Within PBEsol on HSE06 geometries, Zn-site Rh in zinc oxide (ZnO) (charge 0, spin 3/2, about C3v symmetry, nucleus: Zn with 4 O at 1.96 to 1.98 Å, 3.24 Å from the atom with the most spin, mean of 3 alike) (remark: the isotropic part lacks core polarization) is found to have an isotropic ⁶⁷Zn hyperfine coupling a of -0.59 MHz and an axial ⁶⁷Zn hyperfine coupling b (A∥ = a + 2b) of -0.18 MHz.